At the DFT (r2SCAN) level, CaPdRuSi2 (space group I-4m2) shows a softest optical mode frequency at q = 0 (negative if unstable) of 162.0 cm-1.
According to DFT-PBEsol, Zn4SeS2Te (space group I-4) (+2% biaxial strain in the (100) plane) has a softest optical mode frequency at q = 0 (negative if unstable) of 70.71 cm-1, an average high-frequency dielectric constant of 7.312 and a mean long-wavelength refractive index of 2.704.
According to DFT-PBEsol, trigonal BaSi2 (space group P-3m1) has a softest optical mode frequency at q = 0 (negative if unstable) of 144.1 cm-1.
At the DFT-PBEsol level, Be₃Cd₃SeTe₅ (space group P3m1, #156) shows a softest optical mode frequency at q = 0 (negative if unstable) of 19.55 cm-1.
According to DFT (r2SCAN), YZrGe (space group P4/nmm) has a softest optical mode frequency at q = 0 (negative if unstable) of 102.7 cm-1.
According to hybrid DFT (HSE06), Ba₂Sn₃O₈ (space group C2/m, #12) has a softest optical mode frequency at q = 0 (negative if unstable) of 96.80 cm-1.
At the DFT (r2SCAN) level, Nb₃CuAu₂Zn₆ (space group Cmmm, #65) (-3.6% uniaxial strain along [010], other dimensions held) shows a softest optical mode frequency at q = 0 (negative if unstable) of 50.16 cm-1.
According to HISS, R-Nb₂O₅ (-3% uniaxial strain along [001], other dimensions held) (remark: doubtful) has a softest optical mode frequency at q = 0 (negative if unstable) of 103.4 cm-1.
According to hybrid DFT (HSE06), Ba₂Sr₃Pd (space group Immm, #71) (-2.4% biaxial strain in the (001) plane) has a softest optical mode frequency at q = 0 (negative if unstable) of 31.41 cm-1.
At the rev-vdW-DF2 level, AlB₂N₃ (space group Cm, #8) (at 2.5 GPa) shows a softest optical mode frequency at q = 0 (negative if unstable) of 150.0 cm-1, a directionally averaged lattice thermal conductivity κL at 300 K of 165.0 W/mK and an isotopically pure lattice thermal conductivity κ_pure at 300 K, averaged over x, y and z of 172.3 W/mK.
At the DFT-PBEsol level, InGa₅P₃Sb₃ (space group P3m1, #156) (-3% biaxial strain in the (11-20) plane, other dimensions held) shows a softest optical mode frequency at q = 0 (negative if unstable) of 17.61 cm-1.
According to GFN1-xTB (tight binding), AlIn₃N₄ (space group P-43m, #215) has a softest optical mode frequency at q = 0 (negative if unstable) of 85.43 cm-1.
According to DFT-PBEsol, VAu₄ (space group I4/mmm, #139) (+3% biaxial strain in the (001) plane, other dimensions held) has a softest optical mode frequency at q = 0 (negative if unstable) of 40.37 cm-1.
At the SevenNet-0 (machine-learned potential) level, LaRu₂AsP (space group I4mm, #107) shows a softest optical mode frequency at q = 0 (negative if unstable) of 46.38 cm-1.
According to PET-OMAD-S (machine-learned potential), rock-salt YN (space group Fm-3m) (+3% uniaxial strain along [001]) has a softest optical mode frequency at q = 0 (negative if unstable) of 100.7 cm-1.
At the DFT (r2SCAN) level, B1 InP (-1.5% uniaxial strain along [111]) shows a softest optical mode frequency at q = 0 (negative if unstable) of 160.0 cm-1.